Calculated properties

compound	system	theory	remark	result
gas-phase reaction GaMe2(OiPr) + H2O → GaMe2(OH) + iPrOH	-	ωB97M(2)//PBE0-D3(BJ)	not checked against measurements; the saddle lies below the separated products; the reactants first form a complex; the barrier from the reactants' complex may be much higher	enthalpy of activation at 298 K (one step, relative to separated reactants) -36.3 kJ/mol
Si(100)-(2×1):Cl with Cl–Si–Si–Cl dimers	O atom (in C2HF3O2; bonded to C, and to Si of the surface) of reacted CF3COOH (inserted into a surface Si-Si bond), coverage 0.85 × 10¹⁴ cm⁻²	PBEsol ΔSCF on r²SCAN+rVV10 geometries	not checked against measurements; other products may be lower	EB(O 1s) − EB(O 1s, O bonded to C in CF₃COOH gas) -1.87 eV
O vacancy with added F near the interface of amorphous Al2O3 on β-Ga2O3(-201)	1.1 Å from interface 1 on the amorphous Al₂O₃ side	DFT (r2SCAN)	one site in one model; not checked against measurements	binding energy (positive if bound) relative to interstitial F 5.2 Å into the amorphous Al2O3 (Fermi level at the CBM of β-Ga2O3) 3.21 eV
bare Cu(111) slab	reaction RuO4 → RuO3* + O* at a full inhibitor layer of methanesulfonic acid (bound by MeSO3H → CH3SO3* + ½ H2; 5.4 per nm²), less one molecule per cell,, 1.48 nm² supercell	rev-vdW-DF2//r²SCAN+rVV10	not checked against measurements; the inhibitors move aside, over an unknown barrier; the reference layer relaxed to a lower form	apparent activation energy relative to the separated reactants 0.02 eV; activation barrier from the adsorbed state 1.25 eV; ETS(inhibited) − ETS(uninhibited), each at its best site 1.81 eV; reaction energy from the separated reactants to the adsorbed products -0.26 eV
the aqueous cleavage of the Si-O bond of Si(OSiH3)F2-OSiH3 (a cluster model of SiO2) by water (helped by acetic acid)	3 further explicit waters, etchant at 1 mol/L, associative path	r²SCAN-D4/SMD//B3LYP-D4	this method missed its lab check; the change with temperature is unreliable	lg(k/s⁻¹) per bond from Eyring theory at 80 °C and c(etchant) = 1 mol/L 4.8
gaseous AgO	name: silver monoxide	r²SCAN-D4//ωB97X-D3(BJ)	not checked against measurements	first vertical ionization energy 9.16 eV; adiabatic ionization potential 9.19 eV; vertical EA 1.37 eV; adiabatic electron affinity Eea 1.38 eV; vertical detachment energy of the anion 1.46 eV
trisilylamine adsorbed on bare Si0.5Ge0.5(100), with buckled dimers (p(2×2))	coverage 0.82 per nm², reacted: split into SiH3 (on Ge) and Si2NH6 (on Si), 1 Si-N bond opened	HSE06-D3//r²SCAN+rVV10	the same calculation in r2SCAN+rVV10 missed its lab check; one random arrangement of the alloy; other products may be lower	reactive chemisorption energy, gas-phase reference (negative = exothermic) -2.35 eV
IrF₆ on NH-precovered Ir(111) (5.8 NH/nm²)	surface cell area 1.03 nm²	r²SCAN+rVV10//rev-vdW-DF2	the same calculation in rev-vdW-DF2 missed its lab check on clean surfaces; the layer rearranges into a higher form than its reference, and a lower one may exist	ΔE_ads (negative for stable adsorption) -3.94 eV; shift in adsorption energy vs. the clean surface (positive if weaker) -1.03 eV